DFT results

formula	system	method	electron work function [eV]
LaCu2	(110) film, about 13 Å thick, with Ag for the outermost Cu	BEEF-vdW	3.6